Simulation summary

[BEEF-vdW, on RPBE's structures] Pt3Te2 (R-3m), (0001) surface, slab: large: energy of adsorption Ead of hydrogen at the BEEF-vdW level = 0.18 eV, BEEF-vdW adsorption energy of OOH = 3.85 eV, BEEF-vdW adsorption energy of H relative to that of OOH = -3.67 eV
[BEEF-vdW, on RPBE's structures] Pt4AlGe2Si (P21), (100) surface, slab: large: energy of adsorption Ead of hydrogen at the BEEF-vdW level = -0.09 eV, BEEF-vdW adsorption energy of CO = -0.47 eV, BEEF-vdW adsorption energy of H relative to that of CO = 0.38 eV
[BEEF-vdW, on RPBE's structures] Sc10Zr5Ru10Ag9Si (No. 79), (001) surface plane: energy of adsorption Ead of hydrogen at the BEEF-vdW level = -0.75 eV, BEEF-vdW adsorption energy of CO = -2.94 eV, BEEF-vdW adsorption energy of H relative to that of CO = 2.19 eV
[BEEF-vdW, on RPBE's structures] MnTiN2 (P4/nmm), (001) surface, slab: large: energy of adsorption Ead of hydrogen at the BEEF-vdW level = 0.06 eV, BEEF-vdW adsorption energy of OH = 0.07 eV, BEEF-vdW adsorption energy of H relative to that of OH = -0.01 eV